Simulation summary

With r2SCAN meta-GGA, we obtain for the neutral N interstitial in SrLaAuGe in #216 (32-atom cell, from the pure elements) a defect formation energy of -0.52 eV. Calculations on Ti3PdPt2Ge2Si in Amm2 with PET-OMat-S (machine-learned potential) yield a polycrystalline transverse sound velocity of 2.531 km s⁻¹ and an elastic Debye temperature θ$_D$ of 338.6 K. With SevenNet-l3i5 (machine-learned potential), we obtain for Mg substituting for Zn in Ti2TaZn6 in P6/mmm (1 in 18) an energy of substitution of 0.64 eV. With DFT (PBEsol), we obtain for the (100) surface of LaScPt2Zn in I-4m2 (4.1 Å film) a near-Fermi-level density of states (DOS, window half-width ≈ 0.2 eV) of 0.811 states/eV per atom. With PET-OMat-S (machine-learned potential), we obtain for ScBiS$_3$ in #11 (remark: without LO-TO splitting) a highest-frequency Γ mode without LO–TO splitting of 328 cm-1. Calculations on NaIrS$_2$ in #164 with DFT-LDA (remark: doubtful: it includes the strain energy of another functional's geometry) yield a formation enthalpy of -0.83 eV per atom. Calculations on Nb substituting for Zr in LaZrSi in #129 (1 in 8) with r2SCAN meta-GGA yield a lattice constant a of 4.297 Å, a c lattice constant of 8.064 Å, a mean distance between the dopant and its 8 nearest neighbours of 2.880 Å and a ΔV$_{atom}$/V$_{atom}$ of -1.217 %. Calculations on KCuSiC in #99 with PET-OMAD-S (machine-learned potential) yield a mixing enthalpy with respect to P4/mmm KCuC$_2$ and P4/mmm KCuSi$_2$ of 200.4 meV atom⁻¹. Calculations on Al$_3$Ga$_5$P$_4$As$_4$ in #2 with PET-OMat-S (machine-learned potential) yield an elastic Debye temperature θ$_D$ of 244.9 K. With DFT-LDA, we obtain for KCaAs in P4/nmm a calculated largest eigenvalue gap in the neighborhood of the Fermi level of 1.237 eV and a calculated HOMO-LUMO gap of 1.237 eV. Calculations on the (10-11) surface of SrSn2Ge2 in P-3m1 (10.6 Å film) with DFT-LDA (remark: doubtful) yield a near-Fermi-level density of states (DOS, window half-width ≈ 0.2 eV) of 0.392 states/eV per atom. Calculations on AuCu in R-3m with MS1 yield a near-Fermi-level density of states (DOS, window half-width ≈ 0.2 eV) of 0.308 states/eV per atom and an average Fermi velocity of 10.97 10⁵ m/s.